Computed values

crystal & space group & system & theory & theoretical minimum vertical band gap [eV] \\
\hline
Mg$_2$HgZn$_5$Se$_8$ & P3m1 & -1.5% uniaxial strain parallel to [11$\bar{2}$0] & MGGAC & 1.732 \\
Mg$_3$BN$_3$ & P6$_3$/m & under an applied pressure of 9 GPa & DSH & 4.585 \\